Computed values

According to r²SCAN, a freestanding 0.43-nm-thick (100)-oriented thin film of Ni-Al compound NiAl (space group No. 221) (3 atomic layers, symmetric Al termination) has a density of states at the Fermi level of 0.549 states/(eV atom).
According to r2SCAN with spin–orbit coupling, the Lu-Ni-Al compound LuNiAl2 (space group No. 63) (at the r2SCAN equilibrium geometry, lattice constants ordered a < c < b) has an average carrier speed at the Fermi level of 5.84 ×10⁵ m/s.
According to TASK on r2SCAN+rVV10 geometries, a shorted capacitor of monoclinic (P21/c) Hf0.5Zr0.5O2 (001) between Ti-ended TiN(111) electrodes (8 cation planes thick, ordered alloy, clamped to the polar phase's lattice, twofold axis a along the polar phase's long axis, rock-salt TiN strained to fit the film, abrupt single-domain model) (remark: not checked against measurements) has a magnitude of the out-of-plane electric field in the film of 0.2 MV/cm.
According to r2SCAN-D4/SMD//B3LYP-D4, the aqueous cleavage of the Ga-N bond of [Ga(OH)3-NH2]⁻ (a cluster model of GaN in an alkali) by water (pure-water hydrolysis, 3 explicit water molecules added) (remark: this method missed its lab check; the change with temperature is unreliable; the metal has fewer neighbors than in many solids, so may react far more easily than its film; the metal may hold too few waters; ωB97M-V's barriers on metals are below measured ones) has a log₁₀(k_TST/s⁻¹) per bond (pure H₂O, 80 °C) of 11.6 and a log₁₀(k_TST/s⁻¹) per bond (pure H₂O, 160 °C) of 12.1.
At the optB88-vdW//r2SCAN+rVV10 level, the reaction O-H* + Ru(tmm)(CO)3 → O-Ru(CO)3(tmm·H)* (Ru(tmm)(CO)3 = tricarbonyl(trimethylenemethane)ruthenium) at a full inhibitor layer of benzoic acid (bound by PhCOOH + OH* → C7H5O2* + H2O; 0.7 per nm²) on SiOCH, modeled as methylated amorphous SiO2 with 2.8 Si-CH3 and 1.4 OH per nm² (1.45 nm² of surface per supercell) (remark: not checked against measurements; one patch of a glass that a learned potential made; the slab may have a lower form) shows an apparent barrier (transition state vs. separated reactants) of 1.01 eV, an activation barrier from the adsorbed state of 1.81 eV, a ΔE_TS, inhibited minus uninhibited surface, each at its best site of 0.78 eV and a reaction energy to the adsorbed products, relative to the separated reactants of 0.11 eV.
According to ωB97M-V/SMD//B3LYP-D4, the intermediate in the aqueous oxidation of the Ga-N bond of GaCl2(H2O)-NH2 (a cluster model of GaN) by H2O2 (3 further explicit waters, etchant at 1 mol/L, multistep oxidation; at this point: with the bond whole and a new group other than water on the metal) has a Ga–N(leaving group) Wiberg bond index of 0.51, an IAO-derived charge of the gallium center of 1.05 e and a net atomic charge of the leaving N from IAO population analysis of -0.79 e.
According to r²SCAN, interstitial O near the interface of amorphous Al2O3 on amorphous InGaZn4O7 (0.3 Å into the amorphous Al2O3 from interface 2, bonded to 1 Al + 1 O at charge 0, bonded to 2 Al + 1 Ga at charge -2) (remark: one site in one model; not converged with the cell's size; the same calculation in HSE06 missed its lab check) has a 0/-2 CTL referenced to the VBM of amorphous InGaZn4O7 of 0.68 eV.
According to one-shot HSE06 on r2SCAN+rVV10 orbitals and geometries, a free-standing (01-11) film of 6 cation layers cut from hexagonal (P-3m1) La2O3 (-2% biaxially strained bare slab, indexed to a 3.9 × 3.9 × 6.1 Å cell) (remark: not checked against measurements) has a surface energy per unit area (mean of both faces, relative to the equally strained crystal) of 0.6 J m-2, an energy relative to the bulk hexagonal (P-3m1) phase without strain of 189 meV per cation and an energy of the equally strained crystal that it was cut from relative to the bulk hexagonal (P-3m1) phase without strain of 14.3 meV per cation.
At the HISS level, interstitial H near the interface of Si3N4 on Si(001) (0.3 Å into the Si from interface 2, bonded to 1 N at charge +1, bonded to 1 Si at charge -1) (remark: one site in one model; the H stays a proton, with its electrons on the stack's own atoms; the same calculation in HSE06 missed its lab check) shows an effective U for charge state 0 of -0.40 eV.
According to r²SCAN, Ni(Al) in wurtzite AlN (space group No. 186) (most stable geometry for each charge state) (remark: not checked against measurements) has a (2-/-) double acceptor level above the valence band of 4.18 eV, a pressure coefficient of the energy separation from the VBM up to the (-1/-2) level of 13 meV/GPa and a pressure coefficient of the (-1/-2) transition level relative to the conduction band, as depth below the CBM of 29 meV/GPa.
According to r2SCAN+rVV10 with PBEsol's Born charges and ε∞, KNbO3 perovskite ((001) film coherently strained by -3% in plane, P4mm, pseudocubic frame with a ≤ b, monodomain at 0 K and fixed strain) (remark: this method missed its lab check; the cell is polar, so this may be a frozen ferroelectric's response) has a mean static dielectric constant ε_0 of 69.5, a static relative permittivity along the film normal of 11.7, an ε_s along a of 98.3, a static permittivity in the b direction of 98.3 and a static relative permittivity along the c axis of 11.7.
At the scalar-relativistic PBE0 level, the isolated neutral V–Kr diatomic system (lowest-lying state found, central collision (b = 0), energy in the centre-of-mass frame) (remark: not checked against measurements) shows a closest-approach distance at 1 eV of 2.203 Å, a closest-approach distance at 3 eV of 1.945 Å, a closest-approach distance at 10 eV of 1.648 Å, a closest-approach distance at 30 eV of 1.362 Å, a closest-approach distance at 100 eV of 1.056 Å and a closest-approach distance at 300 eV of 0.807 Å.
At the HSE06+rVV10 on r2SCAN+rVV10 geometries level, one Sc atom on free-standing graphene with a trivacancy (remark: the same calculation in r2SCAN+rVV10 missed its lab check) shows a binding energy at the global-minimum site with respect to the free atom, positive if bound of 7.16 eV, an energy at the penetration transition state, referenced to the free atom of -7.12 eV, an energy of the most strongly bound site measured from the adatom state on the pristine sheet of -5.96 eV and an energy at the through-sheet saddle point with respect to an adatom on the defect-free sheet of -5.92 eV.
At the r²SCAN level, W(Mo) in body-centered cubic Mo (remark: the same calculation in PBEsol missed its lab check) shows an elastic dipole P, with P_ij = P δ_ij (positive for expansion of the host) of 0.5 eV.
According to r²SCAN, an O atom (bonded to 4 In; 2.74 Å from the defect) at an O vacancy holding one H (charge -1; as H on metal; the missing O was bonded to 3 In; nearest metals In at 1.8 Å, In at 1.9 Å, In at 2.2 Å, In at 3.5 Å and In at 3.5 Å) in amorphous In2O3 (a-In2O3) (remark: not checked against measurements; a learned potential made the glass; it may ionize in a larger cell; metals trap two of the electrons, and in HSE06 such forms are almost never as stable as charge +1; without the cell's charged background, about 0.2 eV higher per unit of positive charge; with the core hole its sign may differ) has an O 1s XPS binding energy shift (initial-state approximation) referenced to the mean of all O sites in the defect-free film of 0.46 eV and an O 1s BE shift (initial state only, same atom, defective minus pristine) of -0.07 eV.
At the ωB97M-V//ωB97X-D3(BJ) level, the gas-phase dissociation YCl3(NCMe)⁻ → YCl3⁻ + MeCN (NCMe: acetonitrile) (remark: not checked against measurements) shows an E_diss at 0 K of 1.20 eV.
At the r²SCAN level, W(In) in InGaZnO4 (indium gallium zinc oxide) (space group No. 10) (ordered cation arrangement, most stable geometry at each charge q) (remark: the supercell may bias an open shell's anisotropy; not checked against measurements) shows a P_min (q = +2, E_F at VBM), lowest principal value of the elastic dipole tensor P_ij (P > 0 for expansion) of -4.7 eV, an intermediate principal value of the elastic dipole tensor (positive = expansive) for charge state +2, Fermi level at the VBM of -0.8 eV and a highest elastic dipole principal value for the defect with charge +2, Fermi level at the top of the valence band (expansion positive) of 9.9 eV.
At the optB88-vdW//rev-vdW-DF2 level, SiH3I adsorbed on Si/Ti-terminated C54-TiSi2(131) (axes a < b < c) (remark: the same calculation in rev-vdW-DF2 missed its lab check; some starts fell apart, so it may be short-lived) shows an adsorption energy (negative values indicate binding) of -1.70 eV and a ΔE_form with SiH4, HI and H2 gases as the energy reference of -2.37 eV.
At the B3LYP-D4/C-PCM level, the TS3 structure on the In–Sb cleavage pathway of InCl2(H2O)-SbH2 (a molecular model of InSb) reacting with HF in water (3 further explicit waters, etchant at 1 mol/L, a path on which the metal first binds the new group; at this point: In-Sb breaks) (remark: the vibrations don't confirm a saddle) shows an indium–antimony separation along the bond to the leaving group of 3.935 Å and a magnitude of the imaginary vibrational frequency of 20 1/cm.
At the scalar-relativistic r2SCAN level, the isolated neutral O–Ne diatomic system (lowest-energy state found, separate α and β spatial orbitals) shows a ⟨S^2⟩ at 1.3 Å separation of 0.00, a ⟨S^2⟩ at 1.4 Å separation of 0.00, a ⟨S^2⟩ at 1.5 Å separation of 2.01, a ⟨S^2⟩ at 1.6 Å separation of 2.01, a ⟨S^2⟩ at 1.8 Å separation of 2.01 and a ⟨S^2⟩ at 2 Å separation of 2.01.
At the scalar-relativistic MP2 level, the isolated neutral C–Pb diatomic system (lowest-energy state found, separate α and β spatial orbitals) (remark: unlike r2SCAN's) shows a net unpaired electron count at an internuclear distance of 1.8 Å of 0.00.
At the r2SCAN with semicore states level, an O atom (bonded to 1 In, 1 Ga and 1 Zn at 1.81 to 2.15 Å) in non-crystalline In–Ga–Zn oxide with [In]:[Ga]:[Zn] = 2:1:2 (defect-free, melt-quenched sample 3) (remark: such values missed their lab check; a learned potential made the glass) shows a C_Q(¹⁷O) of 5.13 MHz.
According to r2SCAN+rVV10, AlCl3 adsorbed on a clean 4H-SiC (11-20) slab (undissociated, 0.93 molecules/nm²) has a shortest Cl_ads–Si_surf bond distance of 2.27 Å, a shortest Al_ads–C_surf bond distance of 1.95 Å and a largest Δd(Al-Cl) on adsorption of 0.175 Å.
At the r2SCAN with spin–orbit coupling + Boltzmann transport with a constant relaxation time level, LaNiPO (space group No. 129) (geometry optimized at the r²SCAN level) (remark: the same calculation in r2SCAN missed its lab check on Hall coefficients for a constant mean free path; a component's sign depends on the scattering that is assumed; so anisotropic that a polycrystal's value can lie far from the mean; numerically unsure, as it hardly conducts in one direction) shows a low-field ordinary Hall constant at 295 K for a field applied along the a direction (positive if hole-like) of -4.76 ×10⁻¹⁰ m³/C, a low-field ordinary Hall coefficient R_H at 295 K for B ∥ c of -1.15 ×10⁻¹⁰ m³/C and a 295 K ordinary Hall coeff. (low field, avg. over directions, − for electrons, + for holes) of -3.56 ×10⁻¹⁰ m³/C.